| Compound | Case | Method | Remark | Result |
|---|---|---|---|---|
| amorphous In-Ga-Zn-O (In:Ga:Zn = 3:1:2) | O atom (bonded to 2 In and 2 Zn; 3.07 Å from the defect) at an O vacancy holding two H (charge 0; as two H on metals; the missing O was bonded to 1 In, 1 Ga and 2 Zn; nearest metals Zn at 1.9 Å, Ga at 1.9 Å, Zn at 2.2 Å, In at 2.8 Å and Ga at 3.4 Å) | HSE06 on r²SCAN geometries | such values missed their lab check; a learned potential made the glass | electric quadrupole coupling constant C_Q of the O-17 nucleus -1.69 MHz |
| amorphous In-Ga-Zn-O (In:Ga:Zn = 4:1:1) | O atom (bonded to 1 In and 2 Ga at 1.85 to 2.13 Å), quenched sample no. 1, free of defects | HSE06 on r²SCAN geometries | such values missed their lab check; a learned potential made the glass | electric quadrupole coupling constant C_Q of the O-17 nucleus 5.58 MHz |
| amorphous In-Ga-Zn-O (In:Ga:Zn = 2:2:1) | O atom (bonded to 1 In, 1 Ga and 1 Zn at 1.82 to 2.13 Å), quenched sample no. 2, free of defects | HSE06 on r²SCAN geometries | such values missed their lab check; a learned potential made the glass | electric quadrupole coupling constant C_Q of the O-17 nucleus 5.47 MHz |
| amorphous InGaZnO4 (cooled at 270 K/ps) | O atom (bonded to 2 In and 2 Zn at 1.90 to 2.28 Å) (the lower in coupling of 2 such), defect-free, quenched sample 6 | r²SCAN with semicore states | such values missed their lab check; a learned potential made the glass | electric quadrupole coupling constant C_Q of the O-17 nucleus -3.83 MHz |
| In<sub>2</sub>O<sub>3</sub> (amorphous) | O atom (bonded to 3 In; 3.19 Å from the defect) at an O vacancy holding two H (charge 0; as two H on metals; the missing O was bonded to 4 In; nearest metals In at 2.1 Å, In at 2.4 Å, In at 2.7 Å, In at 2.8 Å and In at 3.5 Å) | r²SCAN | such values missed their lab check; a learned potential made the glass; includes a lasting rearrangement of the glass | electric quadrupole coupling constant C_Q of the O-17 nucleus 4.82 MHz; EFG asymmetry parameter η 0.04 |
| amorphous In-Ga-Zn-O (In:Ga:Zn = 1:3:2) | O atom (bonded to 1 In, 1 Ga and 1 Zn; 3.29 Å from the defect) at an O vacancy holding one H (charge -1; as H on metal; the missing O was bonded to 2 In and 1 Ga; nearest metals In at 1.4 Å, In at 1.8 Å, Ga at 2.3 Å, Zn at 3.4 Å and Zn at 3.4 Å) | HSE06 on r²SCAN geometries | such values missed their lab check; a learned potential made the glass; metals trap two of the electrons, and in HSE06 such forms are almost never as stable as charge +1 | electric quadrupole coupling constant C_Q of the O-17 nucleus 4.65 MHz |
| amorphous Ga2O3 | O atom (bonded to 3 Ga at 1.84 to 1.91 Å), defect-free, quenched sample 4 | r²SCAN with semicore states | such values missed their lab check; a learned potential made the glass | electric quadrupole coupling constant C_Q of the O-17 nucleus 7.21 MHz |
| In-Zn-O in the amorphous phase (In:Zn at. ratio 1:1) | O atom (bonded to 1 In and 3 Zn; 3.78 Å from the defect) at an O vacancy holding two H (charge +2; as one H on metal and a hydroxyl; the missing O was bonded to 4 In; nearest metals In at 1.9 Å, In at 2.2 Å, In at 2.3 Å, In at 2.3 Å and Zn at 3.5 Å) | LAK on r²SCAN geometries | such values missed their lab check; a learned potential made the glass | electric quadrupole coupling constant C_Q of the O-17 nucleus 3.29 MHz |
| In-Ga-O in the amorphous phase (In:Ga at. ratio 3:1) | O atom (bonded to 4 In; 3.81 Å from the defect) at interstitial H (charge +1; as a hydroxyl; nearest metals In at 2.6 Å, In at 2.7 Å, In at 2.8 Å, Ga at 2.9 Å and In at 3.5 Å) | HSE06 on r²SCAN geometries | such values missed their lab check; a learned potential made the glass | electric quadrupole coupling constant C_Q of the O-17 nucleus 2.16 MHz |
| amorphous In-Ga-Zn oxide (In:Ga:Zn = 2:1:1) | O atom (bonded to 1 In, 1 Ga and 1 Zn; 3.78 Å from the defect) at interstitial H (charge +1; as a hydroxyl; nearest metals In at 2.4 Å, In at 2.5 Å, Ga at 2.6 Å, In at 2.8 Å and In at 3.0 Å) | LAK on r²SCAN geometries | such values missed their lab check; a learned potential made the glass | electric quadrupole coupling constant C_Q of the O-17 nucleus 4.90 MHz |
| amorphous In-Ga-Zn-O (In:Ga:Zn = 2:1:2) | O atom (bonded to 1 In and 2 Zn at 1.87 to 2.09 Å), quenched sample no. 4, free of defects | HSE06 on r²SCAN geometries | such values missed their lab check; a learned potential made the glass | electric quadrupole coupling constant C_Q of the O-17 nucleus 4.90 MHz |
| amorphous In-Ga-Zn-O (In:Ga:Zn = 1:4:1) | O atom (bonded to 2 In, 1 Ga and 1 Zn at 2.07 to 2.25 Å), quenched sample no. 1, free of defects | HSE06 on r²SCAN geometries | such values missed their lab check; a learned potential made the glass | electric quadrupole coupling constant C_Q of the O-17 nucleus -1.81 MHz |
| Ga-Zn-O in the amorphous phase (Ga:Zn at. ratio 2:1) | O atom (bonded to 2 Ga and 1 Zn at 1.81 to 2.00 Å), quenched sample no. 2, free of defects | r²SCAN | such values missed their lab check; a learned potential made the glass; the sign means little, as η is near 1 | electric quadrupole coupling constant C_Q of the O-17 nucleus -3.36 MHz; EFG asymmetry parameter η 0.96 |
| amorphous In-Ga-Zn-O (In:Ga:Zn = 1:2:1) | O atom (bonded to 1 In and 2 Ga at 1.90 to 2.17 Å), quenched sample no. 1, free of defects | LAK on r²SCAN geometries | such values missed their lab check; a learned potential made the glass | electric quadrupole coupling constant C_Q of the O-17 nucleus 4.63 MHz |
| amorphous In-Ga-Zn-O (In:Ga:Zn = 1:3:6) | O atom (neighbours Ga at 1.82 Å (which has 4 O), Ga at 1.88 Å (3 O), Zn at 1.94 Å (4 O); 2.79 Å from the defect) at an O vacancy holding one H (charge +1; as H on metal; the missing O was bonded to 2 Ga and 2 Zn; nearest metals Ga at 1.8 Å, Ga at 2.3 Å, Zn at 2.3 Å, Zn at 2.5 Å and Zn at 3.2 Å) | r²SCAN | such values missed their lab check; a learned potential made the glass | electric quadrupole coupling constant C_Q of the O-17 nucleus 5.22 MHz; EFG asymmetry parameter η 0.62 |
| amorphous In-Ga-Zn-O (In:Ga:Zn = 1:1:2) | O atom (bonded to 1 In, 1 Ga and 2 Zn at 1.89 to 2.49 Å), quenched sample no. 2, free of defects | r²SCAN | such values missed their lab check; a learned potential made the glass | electric quadrupole coupling constant C_Q of the O-17 nucleus 4.15 MHz; EFG asymmetry parameter η 0.33 |
| In-Ga-O in the amorphous phase (In:Ga at. ratio 1:1) | O atom (bonded to 3 In and 1 Ga; 3.06 Å from the defect) at interstitial H (charge -1; as H on metal; nearest metals In at 1.8 Å, Ga at 2.1 Å, In at 2.3 Å, Ga at 3.3 Å and In at 3.4 Å) | r²SCAN | such values missed their lab check; a learned potential made the glass; usually not the lowest form at this charge; the sign means little, as η is near 1 | electric quadrupole coupling constant C_Q of the O-17 nucleus 1.70 MHz; EFG asymmetry parameter η 0.99 |
| amorphous In-Ga-Zn-O (In:Ga:Zn = 5:1:3) | O atom (bonded to 4 In; 3.64 Å from the defect) at an O vacancy holding one H (charge +1; as H on metal; the missing O was bonded to 2 In and 2 Zn; nearest metals Zn at 1.7 Å, In at 2.5 Å, In at 2.7 Å, Zn at 2.8 Å and Ga at 3.1 Å) | HSE06 on r²SCAN geometries | such values missed their lab check; a learned potential made the glass; includes a lasting rearrangement of the glass; the sign means little, as η is near 1 | electric quadrupole coupling constant C_Q of the O-17 nucleus 1.25 MHz |
| amorphous Ga-Zn oxide (Ga:Zn = 5:1) | O atom (bonded to 3 Ga; 2.94 Å from the defect) at interstitial H (charge -1; as a hydroxyl; nearest metals Ga at 2.4 Å, Ga at 2.4 Å, Zn at 2.9 Å, Ga at 2.9 Å and Ga at 3.3 Å) | r²SCAN | such values missed their lab check; a learned potential made the glass; metals trap two of the electrons, and in HSE06 such forms are almost never as stable as charge +1 | electric quadrupole coupling constant C_Q of the O-17 nucleus 6.41 MHz; EFG asymmetry parameter η 0.28 |
| amorphous In-Ga-Zn oxide (In:Ga:Zn = 10:1:1) | O atom (bonded to 3 In and 1 Ga; 3.31 Å from the defect) at interstitial H (charge +1; as a hydroxyl; nearest metals In at 2.6 Å, In at 2.7 Å, In at 2.7 Å, Ga at 2.9 Å and In at 3.0 Å) | r²SCAN | such values missed their lab check; a learned potential made the glass; the sign means little, as η is near 1 | electric quadrupole coupling constant C_Q of the O-17 nucleus 2.28 MHz; EFG asymmetry parameter η 0.92 |
| amorphous In-Ga-Zn oxide (In:Ga:Zn = 3:2:1) | O atom (bonded to 2 In and 1 Ga at 1.83 to 2.11 Å), defect-free, quenched sample 1 | r²SCAN | such values missed their lab check; a learned potential made the glass; the sign means little, as η is near 1 | electric quadrupole coupling constant C_Q of the O-17 nucleus -4.27 MHz; EFG asymmetry parameter η 0.92 |
| In-Zn-O in the amorphous phase (In:Zn at. ratio 1:3) | O atom (bonded to 1 In and 3 Zn; 2.53 Å from the defect) at interstitial H (charge -1; as H on metal; nearest metals Zn at 1.6 Å, Zn at 1.8 Å, In at 2.2 Å, Zn at 2.6 Å and Zn at 3.4 Å) | HSE06 on r²SCAN geometries | such values missed their lab check; a learned potential made the glass; usually not the lowest form at this charge; includes a lasting rearrangement of the glass | electric quadrupole coupling constant C_Q of the O-17 nucleus 1.18 MHz |
| amorphous In-Ga-Zn-O (In:Ga:Zn = 2:3:1) | O atom (bonded to 1 In, 1 Ga and 1 Zn; 2.78 Å from the defect) at an O vacancy holding two H (charge 0; as two H on metals; the missing O was bonded to 2 In, 1 Ga and 1 Zn; nearest metals In at 1.8 Å, Ga at 2.1 Å, Zn at 2.4 Å, In at 2.4 Å and In at 3.4 Å) | LAK on r²SCAN geometries | such values missed their lab check; a learned potential made the glass | electric quadrupole coupling constant C_Q of the O-17 nucleus 5.26 MHz |
| amorphous In-Ga-Zn-O (In:Ga:Zn = 5:1:6) | O atom (bonded to 1 In and 3 Zn; 3.47 Å from the defect) at an O vacancy holding two H (charge +2; as one H on metal and a hydroxyl; the missing O was bonded to 2 In and 1 Ga; nearest metals Ga at 1.7 Å, In at 2.1 Å, Zn at 3.2 Å, In at 3.3 Å and Zn at 3.4 Å) | HSE06 on r²SCAN geometries | such values missed their lab check; a learned potential made the glass | electric quadrupole coupling constant C_Q of the O-17 nucleus 2.90 MHz |